Simulation summary

PBE0-D3(BJ)/SMD//B3LYP-D4 predicts that the breaking of the Si-O bond of Si(OH)₃-OH with NH₃ as the aqueous etchant (3 added explicit waters, c(etchant) = 1 mol/L, along the associative path) (remark: this method missed its lab check) has a Gibbs free energy of association of the separated reactants into the reactant complex at 25 °C of 6.8 kJ mol⁻¹, a G(TS1) − G(separated reactants) for Si–N formation at 25 °C of 57.5 kJ mol⁻¹, a ΔG for forming the first intermediate, an adduct, from the separate reactants at 25 °C of 41.9 kJ mol⁻¹, a ΔG of the second intermediate vs. separated reactants (adduct, 25 °C) of 103.5 kJ mol⁻¹ and a Gibbs free energy of the product complex relative to the separated reactants at 25 °C of 45.4 kJ mol⁻¹.

LC-ωPBE-D3(BJ)/SMD//B3LYP-D4 gives Si-Si scission by HF₂⁻(aq) (Si model cluster: SiH₂F-SiH₃) (3 added explicit waters, c(etchant) = 1 mol/L, along the associative path) (remark: this method missed its lab check) a Gibbs free energy of association of the separated reactants into the reactant complex at 25 °C of 25.2 kJ mol⁻¹, a ΔG for forming the first intermediate, an adduct, from the separate reactants at 25 °C of 10.6 kJ mol⁻¹, a free energy of the Si–Si cleavage transition state TS2 at 25 °C relative to the reactants at infinite separation of 85.6 kJ mol⁻¹, a Gibbs free energy of the second intermediate (bond cleaved, new group on the central atom) relative to the separated reactants at 25 °C of 81.1 kJ mol⁻¹, a ΔG(INT3) vs. separated reactants (bond broken, new group on the center, 25 °C) of 67.1 kJ mol⁻¹ and a Gibbs free energy of the product complex relative to the separated reactants at 25 °C of -103.6 kJ mol⁻¹.

LC-ωPBE-D3(BJ)/SMD//B3LYP-D4 gives the aqueous cleavage of the Ge-Ge bond of GeH2(GeH3)-GeH3 (a cluster model of germanium) by water (3 further explicit waters, in pure water, direct path with no adduct) (remark: this method missed its lab check) a Gibbs free energy of association of the separated reactants into the reactant complex at 25 °C of 18.5 kJ mol⁻¹, an intermediate free energy referenced to the free reactants (bond broken, entering group bonded to the centre, 25 °C) of 164.8 kJ mol⁻¹ and a Gibbs free energy of the product complex relative to the separated reactants at 25 °C of 36.9 kJ mol⁻¹.

DLPNO-CCSD(T)/CBS//B3LYP-D4 plus ωB97M-V/SMD solvation predicts that the aqueous cleavage of the Si-Si bond of SiH2(OH)-SiH2BH3⁻ (a cluster model of boron-doped silicon) by F⁻ (3 added explicit waters, c(etchant) = 1 mol/L, along the associative path) (remark: this method missed its lab check; continuum solvation is poor at so high a charge) has a Gibbs free energy of association of the separated reactants into the reactant complex at 25 °C of 32.5 kJ mol⁻¹, a G(TS1) − G(separated reactants) for Si–F formation at 25 °C of 76.6 kJ mol⁻¹, a Gibbs free energy change for forming the intermediate adduct from the separated reactants at 25 °C of 58.4 kJ mol⁻¹, a Gibbs energy at 25 °C of the second activated complex (Si–Si bond scission and 2 hydrogen transfers) taking the separated reactants as zero of 130.6 kJ mol⁻¹ and a Gibbs free energy of the product complex relative to the separated reactants at 25 °C of -66.2 kJ mol⁻¹.

LC-ωPBE-D3(BJ)/SMD//B3LYP-D4 gives water-induced Si–Si bond scission in the Si(OH)₃-SiH₃ cluster model of silicon in aqueous solution (6 additional explicit water molecules, pure water, associative mechanism) (remark: this method missed its lab check) a Gibbs free energy of association of the separated reactants into the reactant complex at 25 °C of 10.8 kJ mol⁻¹, a Gibbs free energy change for forming the intermediate adduct from the separated reactants at 25 °C of 78.8 kJ mol⁻¹, a relative Gibbs free energy of transition state 2 at 25 °C (Si–Si bond cleavage and H transfer, separated reactants taken as zero) of 100.8 kJ mol⁻¹ and a Gibbs free energy of the product complex relative to the separated reactants at 25 °C of -92.8 kJ mol⁻¹.

ωB97M-V/SMD//B3LYP-D4 predicts that the aqueous cleavage of the Si-O bond of Si(OSiH3)2F-OSiH3 (a cluster model of SiO2) by HF with H3O⁺ (3 further explicit waters, etchant at 1 mol/L, its parts already together, associative path) (remark: this method missed its lab check) has a Gibbs free energy of association of the separated reactants into the reactant complex at 25 °C of 31.9 kJ mol⁻¹, a Gibbs free energy difference ΔG at 25 °C of transition state 1 (Si-F formation accompanied by H transfer) with respect to the sum of the isolated reactants of 63.3 kJ mol⁻¹, a ΔG for forming the first intermediate, an adduct, from the separate reactants at 25 °C of 54.1 kJ mol⁻¹, a Gibbs free energy of the second transition state (H transfer) relative to the separated reactants at 25 °C of 55.0 kJ mol⁻¹, a ΔG of the second intermediate vs. separated reactants (adduct, 25 °C) of 49.6 kJ mol⁻¹ and a Gibbs free energy of the product complex relative to the separated reactants at 25 °C of 26.5 kJ mol⁻¹.

ωB97M-V/C-PCM//B3LYP-D4 predicts that the aqueous cleavage of the Si-O bond of Si(SiH3)3-OH (a cluster model of silicon) by HF2⁻ (3 added explicit waters, c(etchant) = 1 mol/L, along the associative path) (remark: this method missed its lab check) has a Gibbs free energy of association of the separated reactants into the reactant complex at 25 °C of 23.4 kJ mol⁻¹, a Gibbs free energy of the first transition state (Si-F bond formation and 2 H transfers) relative to the separated reactants at 25 °C of 53.7 kJ mol⁻¹, a Gibbs free energy change for forming the intermediate adduct from the separated reactants at 25 °C of 36.5 kJ mol⁻¹ and a Gibbs free energy of the product complex relative to the separated reactants at 25 °C of 6.0 kJ mol⁻¹.

LC-ωPBE-D3(BJ)/SMD//B3LYP-D4 gives the breaking of the Si-N bond in a cluster model of SiCN, Si(CH₃)₂(NH₂)-NHSiH₃, by HF with H₃O⁺ participation in the aqueous phase (associative reaction path, 1 M etchant as a preformed complex, 3 added explicit waters) (remark: this method missed its lab check) a Gibbs free energy of association of the separated reactants into the reactant complex at 25 °C of -43.1 kJ mol⁻¹, a Gibbs free energy difference ΔG at 25 °C of transition state 1 (Si-F formation accompanied by H transfer) with respect to the sum of the isolated reactants of -14.2 kJ mol⁻¹, a ΔG for forming the first intermediate, an adduct, from the separate reactants at 25 °C of -41.4 kJ mol⁻¹, a ΔG of the second intermediate vs. separated reactants (adduct, 25 °C) of -73.7 kJ mol⁻¹, a ΔG‡ for Si-N bond cleavage via TS3 measured from the separated reactants at 25 °C of -50.1 kJ mol⁻¹ and a Gibbs free energy of the product complex relative to the separated reactants at 25 °C of -93.4 kJ mol⁻¹.

PBE0-D3(BJ)/SMD//B3LYP-D4 predicts that the cleavage of the Si–O bond by aqueous OH⁻ in the Si(OH)₂F-OSiH₃ cluster model of SiO₂ (no further explicit waters, etchant at 1 mol/L, associative path) (remark: this method missed its lab check; with so few waters the separated reactants lie too high, so the etchant seems too reactive) has a Gibbs free energy of association of the separated reactants into the reactant complex at 25 °C of -70.2 kJ mol⁻¹, a Gibbs free energy difference ΔG at 25 °C of transition state 1 (Si-O formation accompanied by H transfer) with respect to the sum of the isolated reactants of -11.7 kJ mol⁻¹, a Gibbs free energy change for forming the intermediate adduct from the separated reactants at 25 °C of -78.2 kJ mol⁻¹, a G_rel(TS2) at 25 °C (Si–O bond rupture, isolated reactants = 0) of -39.3 kJ mol⁻¹ and a Gibbs free energy of the product complex relative to the separated reactants at 25 °C of -65.5 kJ mol⁻¹.

LC-ωPBE-D3(BJ)/SMD//B3LYP-D4 predicts that the cleavage of the Si–Ge bond by aqueous HF₂⁻ in the SiH(GeH₃)(SiH₃)-GeH₃ cluster model of SiGe (3 added explicit waters, c(etchant) = 1 mol/L, along the associative path) (remark: this method missed its lab check) has a Gibbs free energy of association of the separated reactants into the reactant complex at 25 °C of 31.3 kJ mol⁻¹, a G(TS1) − G(separated reactants) for Si–F formation at 25 °C of 70.3 kJ mol⁻¹, a ΔG for forming the first intermediate, an adduct, from the separate reactants at 25 °C of 71.3 kJ mol⁻¹, a Gibbs free energy of the second intermediate (bond cleaved, new group on the central atom) relative to the separated reactants at 25 °C of 112.6 kJ mol⁻¹, a free energy of the third transition state (2 hydrogen transfers) relative to the isolated reactants at 25 °C of 113.1 kJ mol⁻¹ and a Gibbs free energy of the product complex relative to the separated reactants at 25 °C of -19.3 kJ mol⁻¹.

ωB97M-V/C-PCM//B3LYP-D4 predicts that the aqueous cleavage of the Si-O bond of SiF3-OSi(CH3)3 (a cluster model of a silylated oxide or low-k film) by OH⁻ (3 further explicit waters, etchant at 1 mol/L, associative path) (remark: this method missed its lab check) has a Gibbs free energy of association of the separated reactants into the reactant complex at 25 °C of 43.9 kJ mol⁻¹, a ΔG for forming the first intermediate, an adduct, from the separate reactants at 25 °C of -62.6 kJ mol⁻¹, a ΔG‡(TS2) with respect to the separated reactants for Si–O bond formation at 25 °C of -26.1 kJ mol⁻¹, a ΔG of the second intermediate vs. separated reactants (adduct, 25 °C) of -32.9 kJ mol⁻¹, a free energy of the third transition state (2 hydrogen transfers) relative to the isolated reactants at 25 °C of 7.6 kJ mol⁻¹ and a ΔG(INT3, adduct) vs. separated reactants at 25 °C of -17.4 kJ mol⁻¹.

LC-ωPBE-D3(BJ)/SMD//B3LYP-D4 predicts that the aqueous cleavage of the Si-H bond of Si(OSiH3)2(SiH3)-H (a cluster model of silicon's native oxide) by HF (3 further explicit waters, etchant at 1 mol/L, associative path) (remark: this method missed its lab check) has a Gibbs free energy of association of the separated reactants into the reactant complex at 25 °C of 32.6 kJ mol⁻¹, a Gibbs free energy of the first transition state (Si-F bond formation and 2 H transfers) relative to the separated reactants at 25 °C of 51.3 kJ mol⁻¹, a Gibbs free energy change for forming the intermediate adduct from the separated reactants at 25 °C of 49.7 kJ mol⁻¹, a Gibbs free energy of TS2 (Si–H bond cleavage with H transfer) relative to the separated reactants at 25 °C of 83.3 kJ mol⁻¹ and a Gibbs free energy of the product complex relative to the separated reactants at 25 °C of -65.7 kJ mol⁻¹.

ωB97M-V/SMD//B3LYP-D4 gives Si–O bond cleavage in Si(OH)₃-OAs(OH)₂ (a cluster model of As-doped oxide) by aqueous HF (3 added explicit waters, c(etchant) = 1 mol/L, along the associative path) (remark: this method missed its lab check) a Gibbs free energy of association of the separated reactants into the reactant complex at 25 °C of 18.9 kJ mol⁻¹, a G(TS1) − G(separated reactants) for Si–F formation at 25 °C of 48.5 kJ mol⁻¹, a Gibbs free energy change for forming the intermediate adduct from the separated reactants at 25 °C of 35.5 kJ mol⁻¹, a Gibbs free energy ΔG at 25 °C of the second transition state, in which the Si–O bond breaks and H is transferred, referenced to infinitely separated reactants of 39.2 kJ mol⁻¹ and a Gibbs free energy of the product complex relative to the separated reactants at 25 °C of -2.2 kJ mol⁻¹.

LC-ωPBE-D3(BJ)/SMD//B3LYP-D4 predicts that the aqueous cleavage of the Sn-O bond of Sn(CH3)(OH)2-OSn(OH)2CH3 (a cluster model of a tin-oxo resist) by Cl⁻ (plus 3 explicit H2O, etchant conc. 1 M, route beginning with attachment of the incoming group to the metal) (remark: this method missed its lab check; includes the metal's uptake of water; the metal may hold too few waters; forms with a further bridge, which can be much lower, were left out) has a Gibbs free energy of association of the separated reactants into the reactant complex at 25 °C of 4.9 kJ mol⁻¹, a Gibbs energy with respect to the infinitely separated reactants of the intermediate with the bond intact and a new group other than water coordinated to the metal at 25 °C of -23.5 kJ mol⁻¹, a G_rel(TS2) at 25 °C (Sn–O bond rupture, isolated reactants = 0) of 7.9 kJ mol⁻¹ and a Gibbs free energy of the product complex relative to the separated reactants at 25 °C of -6.6 kJ mol⁻¹.

PBE0-D3(BJ)/SMD//B3LYP-D4 predicts that the aqueous cleavage of the Si-N bond of Si(NHSiH3)3-NH2 (a cluster model of silicon nitride) by NH2OH (by its O) (3 added explicit waters, c(etchant) = 1 mol/L, along the associative path) (remark: this method missed its lab check) has a Gibbs free energy of association of the separated reactants into the reactant complex at 25 °C of 14.0 kJ mol⁻¹, a G(TS1) − G(separated reactants) for Si–O formation at 25 °C of 67.4 kJ mol⁻¹, a Gibbs free energy change for forming the intermediate adduct from the separated reactants at 25 °C of 15.0 kJ mol⁻¹, a G_rel(TS2) at 25 °C (Si–N bond rupture, isolated reactants = 0) of 22.1 kJ mol⁻¹ and a Gibbs free energy of the product complex relative to the separated reactants at 25 °C of -16.9 kJ mol⁻¹.

ωB97M-V/SMD//B3LYP-D4 predicts that the aqueous cleavage of the Si-O bond of Si(OH)3-OAl(OH)3⁻ (a cluster model of a silicate of Al) by HF (3 further explicit waters, etchant at 1 mol/L, associative path) (remark: this method missed its lab check; includes the metal's uptake of water; the metal may hold too few waters; forms with a further bridge, which can be much lower, were left out) has a Gibbs free energy of association of the separated reactants into the reactant complex at 25 °C of -2.6 kJ mol⁻¹, a G(TS1) − G(separated reactants) for Si–F formation at 25 °C of 43.0 kJ mol⁻¹, a ΔG for forming the first intermediate, an adduct, from the separate reactants at 25 °C of 37.1 kJ mol⁻¹, a free energy at 25 °C of the second activated complex (2 hydrogen transfers) relative to the sum of the individual reactant free energies of 60.1 kJ mol⁻¹, a ΔG of the second intermediate vs. separated reactants (adduct, 25 °C) of 17.2 kJ mol⁻¹ and a ΔG‡ for Si-O bond cleavage via TS3 measured from the separated reactants at 25 °C of 21.9 kJ mol⁻¹.

r2SCAN-D4/SMD//B3LYP-D4 gives the reaction of the F⁻ anion with Si(OH)₃–OSiH₃ (model compound for SiO₂) that cleaves the Si–O linkage in water (1 further explicit water, etchant at 1 mol/L, associative path) (remark: this method missed its lab check; with so few waters the separated reactants lie too high, so the etchant seems too reactive) a Gibbs free energy of association of the separated reactants into the reactant complex at 25 °C of -26.5 kJ mol⁻¹, a G(TS1) − G(separated reactants) for Si–F formation at 25 °C of -1.4 kJ mol⁻¹, a Gibbs free energy change for forming the intermediate adduct from the separated reactants at 25 °C of -20.9 kJ mol⁻¹, a G_rel(TS2) at 25 °C (Si–O bond rupture, isolated reactants = 0) of 10.5 kJ mol⁻¹ and a Gibbs free energy of the product complex relative to the separated reactants at 25 °C of -15.7 kJ mol⁻¹.

r2SCAN-D4/SMD//B3LYP-D4 gives the scission by aqueous HF₂⁻ of the Hf–N bond in a Hf(OH)₃-NH₂ cluster modeling the oxidized surface of hafnium nitride (plus 3 explicit H2O, etchant conc. 1 M, route beginning with attachment of the incoming group to the metal) (remark: this method missed its lab check; includes the metal's uptake of water; the metal may hold too few waters) a Gibbs free energy of association of the separated reactants into the reactant complex at 25 °C of -119.2 kJ mol⁻¹, a G(TS1) − G(separated reactants) for Hf–F formation at 25 °C of -87.7 kJ mol⁻¹, a ΔG of the first intermediate (bond unbroken, new non-aqua ligand on the metal) vs. separated reactants at 25 °C of -155.4 kJ mol⁻¹, a ΔG‡(TS2) with respect to the separated reactants for Hf–F bond formation at 25 °C of -113.0 kJ mol⁻¹, a ΔG of the second intermediate vs. separated reactants (bond intact, new ligand other than H2O on the metal, 25 °C) of -184.7 kJ mol⁻¹ and a ΔG‡ for Hf-N bond cleavage via TS3 measured from the separated reactants at 25 °C of -135.5 kJ mol⁻¹.

LC-ωPBE-D3(BJ)/SMD//B3LYP-D4 gives the cleavage of the Si–O bond by aqueous H₂PO₄⁻ in the Si(OH)₂F-OSi(OH)₃ cluster model of SiO₂ (3 added explicit waters, c(etchant) = 1 mol/L, along the associative path) (remark: this method missed its lab check) a Gibbs free energy of association of the separated reactants into the reactant complex at 25 °C of -18.5 kJ mol⁻¹, a G(TS1) − G(separated reactants) for Si–O formation at 25 °C of 12.7 kJ mol⁻¹, a Gibbs free energy change for forming the intermediate adduct from the separated reactants at 25 °C of 0.2 kJ mol⁻¹, a Gibbs free energy ΔG at 25 °C of the second transition state, in which the Si–O bond breaks and H is transferred, referenced to infinitely separated reactants of 30.3 kJ mol⁻¹ and a Gibbs free energy of the product complex relative to the separated reactants at 25 °C of 1.1 kJ mol⁻¹.

ωB97M-V/SMD//B3LYP-D4 gives hydrolysis of the Si–N bond in the silicon nitride cluster model Si(NH₂)₃-NHSiH₃ by water in aqueous solution (3 additional explicit water molecules, pure water, associative mechanism) (remark: this method missed its lab check) a Gibbs free energy of association of the separated reactants into the reactant complex at 25 °C of 13.5 kJ mol⁻¹, a G(TS1) − G(separated reactants) for Si–O formation at 25 °C of 77.1 kJ mol⁻¹, a ΔG for forming the first intermediate, an adduct, from the separate reactants at 25 °C of -5.3 kJ mol⁻¹, a Gibbs free energy of the second transition state (H transfer) relative to the separated reactants at 25 °C of 39.0 kJ mol⁻¹, a ΔG of the second intermediate vs. separated reactants (adduct, 25 °C) of 31.9 kJ mol⁻¹ and a ΔG(INT3, adduct) vs. separated reactants at 25 °C of 15.6 kJ mol⁻¹.

r2SCAN-D4/SMD//B3LYP-D4 predicts that acidic Si–O hydrolysis (cluster: Si(OSiH₃)₂(OCH₃)-OSiH₃, model for: SiO₂, etchant: aq. H₃O⁺) (3 added explicit waters, c(etchant) = 1 mol/L, along the associative path) (remark: this method missed its lab check; probably too high, as the hydronium must stay beside the bond) has a Gibbs free energy of association of the separated reactants into the reactant complex at 25 °C of 29.6 kJ mol⁻¹, a Gibbs free energy of the first transition state (Si-O bond formation and 2 H transfers) relative to the separated reactants at 25 °C of 85.2 kJ mol⁻¹, a ΔG for forming the first intermediate, an adduct, from the separate reactants at 25 °C of 87.7 kJ mol⁻¹, a ΔG of the second intermediate vs. separated reactants (adduct, 25 °C) of 84.2 kJ mol⁻¹, a G_rel(TS2) at 25 °C (Si–O bond rupture, isolated reactants = 0) of 85.9 kJ mol⁻¹ and a Gibbs free energy of the product complex relative to the separated reactants at 25 °C of 43.9 kJ mol⁻¹.

LC-ωPBE-D3(BJ)/SMD//B3LYP-D4 gives the wet-etch step in which HF in water breaks the Ge-Si bond of the SiGe cluster model GeH(SiH₃)₂-SiH₃ (3 additional explicit water molecules, 1 M etchant, direct pathway without adduct formation) (remark: this method missed its lab check) a Gibbs free energy of association of the separated reactants into the reactant complex at 25 °C of 32.0 kJ mol⁻¹, a free-energy barrier from the separated reactants at 25 °C for forming Ge–F and breaking Ge–Si with 4 H transfers of 195.2 kJ mol⁻¹ and a Gibbs free energy of the product complex relative to the separated reactants at 25 °C of 34.3 kJ mol⁻¹.

PBE0-D3(BJ)/SMD//B3LYP-D4 gives the cleavage of the Si–N bond in the silicon nitride model cluster Si(NHSiH₃)₂(OH)-NHSiH₃ by aqueous OH⁻ in the presence of N(CH₃)₄⁺ (associative reaction path, 1 M etchant as a preformed complex, 3 added explicit waters) (remark: this method missed its lab check) a Gibbs free energy of association of the separated reactants into the reactant complex at 25 °C of -17.3 kJ mol⁻¹, a G(TS1) − G(separated reactants) for Si–O formation at 25 °C of 45.9 kJ mol⁻¹, a ΔG for forming the first intermediate, an adduct, from the separate reactants at 25 °C of 20.1 kJ mol⁻¹, a Gibbs free energy of the second transition state (H transfer) relative to the separated reactants at 25 °C of 45.3 kJ mol⁻¹, a ΔG of the second intermediate vs. separated reactants (adduct, 25 °C) of 43.9 kJ mol⁻¹ and a Gibbs free energy of the product complex relative to the separated reactants at 25 °C of -38.9 kJ mol⁻¹.

LC-ωPBE-D3(BJ)/SMD//B3LYP-D4 gives the aqueous cleavage of the Si-O bond of Si(OH)-O at a corner of the prism Si6O9, on the edge between its two triangles, whose other corners bear H (a cluster model of SiO2) by HF (3 further explicit waters, etchant at 1 mol/L, associative path) (remark: this method missed its lab check) a Gibbs free energy of association of the separated reactants into the reactant complex at 25 °C of 22.9 kJ mol⁻¹, a G(TS1) − G(separated reactants) for Si–F formation at 25 °C of 48.7 kJ mol⁻¹, a ΔG for forming the first intermediate, an adduct, from the separate reactants at 25 °C of 43.4 kJ mol⁻¹, a free energy at 25 °C of the second activated complex (2 hydrogen transfers) relative to the sum of the individual reactant free energies of 61.8 kJ mol⁻¹, a ΔG of the second intermediate vs. separated reactants (adduct, 25 °C) of 59.2 kJ mol⁻¹ and a ΔG‡ for Si-O bond cleavage via TS3 measured from the separated reactants at 25 °C of 65.2 kJ mol⁻¹.